formula  symmetry  method  remark  wavenumber of the LO mode at the zone centre [1/cm]
α-molybdic anhydride  -  r2SCAN+D3  D3 may have made this false; the highest of several in any direction  1063
caesium silver bismuth bromide  #225  revPBE  the highest of several  150